* amorphous form of InGaZnO$_{4}$, O atom (bonded to 1 In, 1 Ga and 1 Zn; 2.97 Å from the defect) at an O vacancy (charge 0; the missing O was bonded to 1 In, 1 Ga and 2 Zn; nearest metals Ga at 1.7 Å, Zn at 1.8 Å, Zn at 2.3 Å, In at 2.4 Å and Zn at 3.2 Å): r²SCAN (remark: such values missed their lab check; a learned potential made the glass) quadrupole coupling C_Q of ¹⁷O 5.16 MHz, field-gradient asymmetry η 0.20